Calculated properties

Calculations on monoclinic Sc3Gd2Rb5O10 (C2/m, no. 12) (U: 5, valence: 3) with r²SCAN+U, with Gd³⁺ and U = 5 eV yield a r2SCAN+U energy of the highest occupied 4f state of -4.5 eV and a lowest-lying empty 4f level position calculated with r2SCAN + Hubbard U of 7.3 eV.